Compound & Symmetry & System & Functional & Remark & ε(+/-) − Ev [eV] & dε(+1/-1)/dP, referenced to the VBM [meV/GPa] & d(EC − ET)/dp, +1/-1 level [meV/GPa] \\
\hline
monoclinic HfO2 & P21/c & S on O's site next to interstitial F, in its lowest form at each charge & r²SCAN & not checked against measurements & 1.93 & -22 & 27 \\
4H-SiC & P63mc & C on Si's site next to P on Si's site, in its lowest form at each charge & r²SCAN & not checked against measurements & 2.50 & 17 & -15 \\